formula; system; method; remark; result
amorphous In-Ga-Zn oxide (In:Ga:Zn = 1:2:1); "Zn atom (with a share of the trapped electrons; neighbours O at 1.97, 2.11 and 2.15 Å; nearest metal Ga at 2.58 Å; 1.71 Å from the defect) at an O vacancy holding one H (charge -1; as H on metal; the missing O was bonded to 1 In, 1 Ga and 1 Zn; nearest metals Ga at 1.6 Å, Zn at 1.7 Å, In at 2.5 Å, Zn at 3.2 Å and Ga at 3.2 Å)"; r2SCAN ΔSCF; "not checked against measurements; a learned potential made the glass; metals trap two of the electrons, and in HSE06 such forms are almost never as stable as charge +1; without the cell's charged background, about 0.2 eV higher per unit of positive charge"; Zn 2p BE shift vs. mean Zn BE of the defect-free film -0.19 eV
(2×2)-O/Ru(0001), 0.25 ML in hcp hollow sites; band of the Ru-O stretch of O bonded to three Ru and Si (one mode per cell) at the reacting site after the step SiMe3(NMe2) → SiMe3* + NMe2*, lateral cell size 1.0 nm²; rev-vdW-DF2; "such values missed their lab check in r2SCAN+rVV10; the product may have lower forms"; harmonic frequency 336 cm-1
the aqueous cleavage of the Si-Si bond of SiH2-SiH2 in the ring SiH2(SiH2)4 (a cluster model of amorphous silicon) by HF; 3 further explicit waters, etchant at 1 mol/L, direct path with no adduct; DLPNO-CCSD(T)/CBS//B3LYP-D4 plus ωB97M-V/SMD solvation; this method missed its lab check; "Gibbs free energy of the reactant complex relative to the separated reactants at 25 °C 31.0 kJ mol⁻¹; G(TS) − G(separated reactants) at 25 °C for forming Si-F, breaking Si-Si and transferring 4 H 120.0 kJ mol⁻¹; ΔG of the product complex vs. separated reactants (25 °C) -49.4 kJ mol⁻¹"
the reaction CHC* → C2* + H* on Sc/Si-terminated ScSi(010) (axes c < a < b); -; harmonic transition-state theory on optB88-vdW//rev-vdW-DF2; the same calculation in rev-vdW-DF2 missed its lab check on barriers; "log10 of the forward rate constant in s⁻¹ at 200 °C 4.5; log10 of the forward rate constant in s⁻¹ at 300 °C 6.0; log10 of the forward rate constant in s⁻¹ at 400 °C 7.0; log10 kb (s⁻¹ per site, unit coverages) at 300 °C 3.7"